First-principles data

compound  system  theory  remark  common logarithm of the fraction of sites occupied by the intact molecule at equilibrium at 250 °C, disregarding reactions
HfO2 (amorphous, bare surface)  tricarbonyl(trimethylenemethane)ruthenium adsorbed on a full inhibitor layer of aniline (bound by aniline → C6H6N* + H*; 1.7 per nm²), less one molecule per cell,, 1.19 nm² cell, gas at 10 Pa  transition-state theory on rev-vdW-DF2//r2SCAN+rVV10  not checked against measurements; one patch of a glass that a learned potential made; the reference layer relaxed to a lower form; with estimated vibrations  -6.0